Calculated properties

Compound  Space group  Case  Functional  Remark  Result
amorphous In-Ga-Zn oxide (In:Ga:Zn = 1:2:1)  -  O atom (bonded to 2 Ga and 1 Zn; 3.14 Å from the defect) at interstitial H (charge -1; as a hydroxyl; nearest metals Ga at 2.5 Å, In at 2.7 Å, In at 3.0 Å, Ga at 3.1 Å and Zn at 3.1 Å)  LAK on r²SCAN geometries  such values missed their lab check; a learned potential made the glass; it may ionize in a larger cell; metals trap two of the electrons, and in HSE06 such forms are almost never as stable as charge +1  ¹⁷O QCC (C_Q) 4.80 MHz
monoclinic ZrO2  P21/c  Mg on Zr's site next to Nb on Zr's site, charge -2, spin 1/2, about C1 symmetry  r²SCAN on HSE06 geometries  -  N↑ − N↓ summed over all Mg atoms 0.00 electrons; N↑ − N↓ summed over all Nb atoms 0.72 electrons; N↑ − N↓ summed over all O atoms 0.19 electrons; N↑ − N↓ summed over all Zr atoms 0.09 electrons
3C-SiC  F-43m  C on Si's site next to O on C's site, 3C polytype, charge +1, C3v symmetry, atom: the defect's O, with 3 Si as neighbours  DFT-r2SCAN  -  single-atom spring constant k_max along the stiffest direction with all other atoms clamped 14.8 eV/Å²; middle eigenvalue of the on-site force-constant matrix with all other atoms held fixed 14.6 eV/Å²; smallest eigenvalue of the on-site force-constant matrix with all other atoms held fixed 10.5 eV/Å²
second transition state in the aqueous cleavage of the Si-Si bond of Si(OH)3-SiH2SiH3 (a cluster model of silicon) by HF  -  3 further explicit waters, etchant at 1 mol/L, associative path; at this point: Si-Si breaks  B3LYP-D4/C-PCM  -  Si-Si bond distance (bond to the leaving group) 3.288 Å; magnitude of the imaginary vibrational frequency 69 cm^-1
Mn/W(110) (single adatom, 3% biaxial tensile strain)  -  -  transition-state theory on r²SCAN+rVV10  not checked against measurements; functionals disagree on its spin  Γ_hop per path in the easiest direction at 25 °C 2.1e+06 s⁻¹; Γ_hop per path in the easiest direction at 100 °C 3.4e+07 s⁻¹; Γ_hop per path in the easiest direction at 250 °C 8.4e+08 s⁻¹; Γ_hop per path in the easiest direction at 400 °C 4.9e+09 s⁻¹
alpha-quartz silica  P3221  V_O-F_O associate, spin state with total moment 0 μB for defect charge +3 and 1 μB for defect charge +2, metastable form of the defect at charge +2  DD-r²SCAN  one charge is never the lowest (negative U); the pair isn't bound at some charges; an unsure charge correction; such values missed their lab check  vertical photoionization energy for electron emission from charge state +2 8.18 eV; vertical emission energy for radiative hole capture at charge state +2 2.40 eV
amorphous Ga-Zn oxide (Ga:Zn = 2:1)  -  O atom (bonded to 1 Ga and 2 Zn; 3.69 Å from the defect) at an O vacancy (charge +2; the missing O was bonded to 3 Ga; nearest metals Ga at 2.7 Å, Ga at 2.7 Å, Ga at 3.3 Å, Zn at 3.3 Å and Ga at 3.3 Å)  LAK on r²SCAN geometries  such values missed their lab check; a learned potential made the glass  ¹⁷O QCC (C_Q) 4.47 MHz
oxygen vacancy with added sulfur near the interface between HfO2 and (001) silicon  -  0.3 Å deep in a-HfO2 from interface 1 (top (001) surface of Si)  HISS  one site in one model; a metastable level in HSE06; includes a wider rearrangement of the stack; the same calculation in HSE06 missed its lab check  Fermi energy relative to the Si VBM at which charge states +2 and +1 are equally stable 1.32 eV
amorphous indium gallium oxide with an atomic In:Ga ratio of 1:1  -  O atom (bonded to 3 In and 1 Ga; 2.83 Å from the defect) at an O vacancy with one H 2.1 Å away (charge -1; as H on metal; the missing O was bonded to 3 Ga; the metals nearest to the vacant site are Ga at 1.7 Å, In at 1.7 Å, Ga at 2.7 Å, Ga at 3.3 Å and Ga at 3.4 Å)  HSE06 on r²SCAN geometries  such values missed their lab check; a learned potential made the glass; metals trap two of the electrons, and in HSE06 such forms are almost never as stable as charge +1; includes a lasting rearrangement of the glass  ¹⁷O QCC (C_Q) -2.64 MHz
GaP (gallium phosphide)  -  point defect Cd_Ga  DFT-r2SCAN  -  nearest-neighbor Cd-P distance (charge state 0) 2.47 Å; Cd dopant offset from the lattice site at q = 0 0.03 Å; nearest-neighbor Cd-P distance (charge state -1) 2.48 Å; Cd dopant offset from the lattice site at q = -1 0.03 Å
Nb(110) with a terrace F coverage of 0.8 nm⁻²  -  etch step *NbF3 + *F → NbF4(g) (the Nb is an adatom, and takes F from the terrace), lateral cell area of 1.23 nm²  rev-vdW-DF2//r²SCAN+rVV10  not checked against measurements; a higher saddle may lie on the way  reaction barrier 0.29 eV; reverse reaction barrier with the products still adsorbed 0.40 eV
m-hafnium oxide  -  Cu_i-Ca_Hf associate, charge 0, spin 1/2, about C1 symmetry, nucleus: O with 1 Cu at 1.93 Å and 3 Hf at 2.14 to 2.21 Å, 1.93 Å from the atom with the most spin  DD-PBE0 on HSE06 geometries  -  a_iso(¹⁷O) -31.8 MHz; anisotropic part b of the ¹⁷O hyperfine interaction (A∥ = a_iso + 2b) -16.0 MHz; ¹⁷O CQ -2.99 MHz; spin-up minus spin-down electron count in the atom's Voronoi cell 0.087 electrons
Al(111) (clean)  -  gain peak (mostly the symmetric C-H stretch of CH3 bonded to Si) in the infrared difference spectrum (after less before, reacting groups only, field normal to the surface, 20 cm-1 line width) of the step SiMe3(NMe2) → SiMe3* + NMe2*, lateral cell size 1.1 nm²  r²SCAN+rVV10  such values missed their lab check in r2SCAN+rVV10; the product may have lower forms  ω_harm 3001 cm^-1
C2H2(ads) → CHC(ads) + H(ads) on HfSi(210) (Si termination, b < c < a setting)  -  -  optB88-vdW//rev-vdW-DF2  the same calculation in rev-vdW-DF2 missed its lab check; the barrier may be too low, as DFT didn't follow the whole path  transition-state energy relative to the adsorbed reactant 1.22 eV; transition-state energy referenced to the vapour-phase reactant -1.07 eV
Sn at the coincidence interface of Cu(001) with TiN(001)  -  one solute atom per 0.83 nm², matched at 13:9 surface cells, rotated by 33.7°, TiN strained by 1.5% and 1.5%  DFT-r2SCAN  not checked against measurements; an idealized interface, with no sites tried inside the TiN  solute binding energy at the most stable site relative to a substitutional site in bulk Cu, negative if bound -0.80 eV
Si2N2O  Cmc21  B on Si's site next to N on O's site, charge -1, spin 1/2, about C1 symmetry, nucleus: B with 4 N at 1.51 to 1.60 Å, part of the defect, 1.51 Å from the atom with the most spin  PBEsol on HSE06 geometries  -  isotropic ¹¹B hyperfine coupling constant -18.1 MHz; b(¹¹B) (A∥ = a + 2b) 2.67 MHz; ¹¹B quadrupolar coupling constant CQ -0.64 MHz; spin-up minus spin-down electron count in the atom's Voronoi cell -0.006 electrons
CF3C(O)2CC(CF3)O(a) → CC(CF3)O(a) + CF3C(O)O(a) on the rhodium (100) surface  -  -  rev-vdW-DF2  not checked against measurements  ΔrE for separately adsorbed species -0.64 eV
H-adsorbed monolayer MoS2 at a coverage of 8.6 H nm⁻²  -  removal of one surface atom as H2S(g), lateral cell area of 1.40 nm²  HSE06//r²SCAN+rVV10  not checked against measurements; a rebuilt layer, which a real surface needn't reach; an upper bound  removal energy at the easiest site found, with any ligands taken from the surface -1.29 eV
layered hexagonal (held flat) GaN with Ca on 25% of the cation sites and Nb on 12.5% of the cation sites  -  stress-free, one quasi-random Ga30Ca12Nb6N48 cell  r²SCAN+rVV10  -  effective coordination number of gallium 3.9; d_mean(Ga), bond length 2.001 Å; effective coordination number of niobium 4.0; d_mean(Nb), bond length 1.998 Å; effective coordination number of calcium 4.8; d_mean(Ca), bond length 2.292 Å
protolytic elimination of CH4 from SiI2(CH3)2 + HI to form SiI3CH3 in the gas phase  -  -  ωB97X-D3(BJ)  -  Δ‡S at 298 K and 1 bar (singlet PES, referenced to separated reactants) -146.1 J/(mol K); ΔE_ZPE (singlet TS minus separated reactants) 7.0 kJ/mol
amorphous indium gallium oxide with an atomic In:Ga ratio of 2:1  -  O atom (neighbours Ga at 1.90 Å (which has 5 O), Ga at 2.01 Å (5 O), In at 2.10 Å (6 O), In at 2.33 Å (6 O)), no defects, quench #8  r²SCAN ΔSCF  not checked against measurements; a learned potential made the glass  O 1s core-level binding energy shift relative to the O average in the defect-free film 0.40 eV
amorphous indium tin zinc oxide (In:Sn:Zn = 4:1:1 in atomic ratio) with interstitial hydrogen  -  -  HSE06 (relaxed in HSE06)  a learned potential made the glass; not checked against measurements; the RPA puts such levels lower in energy; some of its traps are shallow in r2SCAN, and may ionise in a larger cell  std. dev. over samples of the +1/-1 transition energy level, most stable site for each charge 0.09 eV
GaAlAs2 (P-4m2) with Be on 3.12% of the Al sites (3.4×10²⁰ cm⁻³)  -  ordered alloy, periodic array of neutral dopants, at the undoped r2SCAN lattice, no spin-orbit coupling  DFT-r2SCAN  the same calculation in HSE06 missed its lab check  computed shift in band-gap energy when the undoped host is given as many holes, balanced by a uniform negative background charge 0.007 eV; absorption-edge blueshift for the pristine host with as many holes and a uniform compensating background 0.173 eV; conductivity effective mass of the undoped host with an equal hole concentration in jellium 0.469 m_e; unscreened intraband plasma energy ħω_p of the undoped host cell charged with an equal number of holes in jellium 1.00 eV
theta-Al2O3  C2/m  interstitial Zn, in the lowest form on its migration path  DFT-HSE06  not checked against measurements  relaxation volume (charge state +2, electron reservoir at the VBM) 14.2 Å^3; relaxation volume in charge state +2 with the Fermi level at the conduction band minimum 28.8 Å^3
amorphous Ir50Ta50  -  melt-quenched  DFT-PBEsol  a learned potential made the glass  Ir–Ir distance of closest approach 2.50 Å; closest Ir···Ta contact 2.44 Å; Ta–Ta distance of closest approach 2.61 Å
beta-silicon nitride  P63/m  P_Si-Ge_Si associate, spin state with total moment 1 μB for defect charge 0 and 0 μB for defect charge -1, metastable form of the defect at charge 0  DD-r²SCAN + one-dimensional multiphonon theory with HSE06 coupling  one charge is never the lowest (negative U); it has rearranged away from the named sites; one vibration describes it poorly; near or past the s-wave limit, so it only shows fast capture; such values missed their lab check badly, and real capture can be far faster  electron-capture cross section of the 0 charge state at 300 K, direct multiphonon process 1.7e-13 cm²
tetragonal germanium dioxide  -  point defect Hg_Ge, charge -1, spin 1/2, about D2h symmetry, nucleus: Ge with 6 O at 1.85 to 1.90 Å, 3.45 Å from the atom with the most spin, mean of 4 alike  DD-PBE0 on HSE06 geometries  -  nuclear quadrupole coupling constant CQ of ⁷³Ge 11.8 MHz; spin-up minus spin-down electron count in the atom's Voronoi cell 0.000 electrons
Ga2O3 (amorphous)  -  O atom (bonded to 3 Ga; 2.69 Å from the defect) at an O vacancy holding one H (charge +1; as H on metal; the missing O was bonded to 3 Ga; nearest metals Ga at 1.8 Å, Ga at 2.1 Å, Ga at 2.4 Å, Ga at 3.2 Å and Ga at 3.5 Å)  DFT-r2SCAN  such values missed their lab check; a learned potential made the glass  ¹⁷O QCC (C_Q) 4.87 MHz; asymmetry parameter η of the electric field gradient tensor 0.39
the reaction AlH3(N(CH3)3)* → AlH2(N(CH3)3)* + H* on Ru(0001) precovered with 11.8 F per nm²  -  1.02 nm² cell  RPBE//rev-vdW-DF2  an adsorbed state may be short-lived; it may split as it lands; the saddle has no imaginary mode on a rigid slab; the saddle is mainly another motion than the bond's breaking  transition-state energy relative to the adsorbed reactant 0.00 eV
the gas-phase ligand exchange PtCl2(CO)2 + Ga(CH3)3 → Pt(CH3)Cl(CO)2 + Ga(CH3)2Cl  -  -  ωB97X-D3(BJ)  -  r(Pt–C) for the bond formed in the first product 2.07 Å; Mayer bond index for the Pt-C bond formed in the first product 0.87; Hirshfeld atomic charge of platinum in product 1 0.30 e; length of the newly formed Ga–Cl bond in the second product 2.17 Å; Mayer bond order of the new Ga-Cl bond in the second product 1.04; Hirshfeld atomic charge of Ga in the second reaction product 0.53 e
Si(NH2)(OH)2-N(SiH3)2 + HO2⁻ (O-O intact) in aqueous solution, Si-N bond cleavage (silicon nitride cluster model)  -  extra explicit waters: 3, etchant: 1 M, mechanism: associative  r²SCAN-D4/SMD//B3LYP-D4  this method missed its lab check; in ωB97M-V/SMD it lies below a neighboring minimum, so is no barrier from that side  TS4 Gibbs energy ΔG referenced to the separate reactants at 25 °C (transfer of hydrogen) 25.1 kJ/mol
decomposition of adsorbed MoO2 to adsorbed MoO and adsorbed O on silicon-terminated Mo3Si(110) with 14.8 preadsorbed silicon atoms per square nanometer  -  simulation cell of 1.35 nm² in the surface plane  optB88-vdW//rev-vdW-DF2  this method puts whole depositions too far uphill; the surface itself rearranges; a ligand has nearly left the adsorbed molecule; an adsorbed state may be short-lived; the layer has a lower arrangement that the search missed  ΔrE for separately adsorbed species -1.14 eV